DFT results

Compound, Symmetry, Functional, Formation energy [eV per atom], measured
In2PbTe, I-42d, HSE06+D3, -0.02, -
Sr2SCl2, R-3m, HSE06+D3, -2.63, -
Ba4InSbO8, Cmmm, r2SCAN, -2.56, -
Tl2Ag2GeTe4, P2/c, r2SCAN+rVV10, -0.05, -
HfNb5C5, C2/m, r2SCAN, -0.73, -
LaNi3In6, Pmmn, r2SCAN, -0.37, -
Cu2SiTe3, Cc, r2SCAN+rVV10, -0.09, -
Bi4O7, P-1, r2SCAN, -1.19, -
chalcopyrite BeSnAs2, I-42d, HSEsol, -0.26, -
α-hafnium oxide phosphate, -, r2SCAN, -3.12, -
Zr2Co21B6, Fm-3m, r2SCAN, -0.20, -
CaHfN2, R-3m, r2SCAN, -1.82, -
Lu2ZrO5, C2/c, r2SCAN, -3.77, -
Fe2TiAl, Fm-3m, r2SCAN, -0.26, -
BaZn2O3, Cmc21, r2SCANh, -2.06, -
Sc5SbTe4, Immm, r2SCAN, -1.25, -
zincblende magnesium sulfide, -, HSEsol, -1.57, "MgS (Fm-3m): formation enthalpy -346 kJ/mol, or -1.793 eV/atom (298.15 K)"
Nd2RhCu, P21/m, r2SCAN, -0.50, -
YCdPb, P-62m, r2SCAN, -0.39, -
HfTi2P, Cmcm, r2SCAN, -0.94, -
Cd2Ge3O8, P4332, r2SCAN, -1.65, -
AsSe2, C2, r2SCAN+D4, -0.10, -
Sc4S3, R-3m, r2SCAN, -1.79, -
BaY2ZnO5, Pnma, r2SCAN, -3.16, -
SbAs3Te6, Cm, r2SCAN+rVV10, -0.03, -
Ba6Rh2Au, P-31m, r2SCAN, -0.34, -
YNiF5, C2/c, r2SCAN+U, -3.49, -
Tb3CuSnSe7, P63, r2SCAN+rVV10, -1.52, -
ordered AlAs0.5P0.5, I-42d, r2SCAN+rVV10, -0.67, -
ScCoSi, Pnma, r2SCAN, -0.78, -
ordered Ba0.5Sr0.5O, R-3m, r2SCANh, -2.84, -
Ni5GaS, P4/mmm, r2SCAN, -0.29, -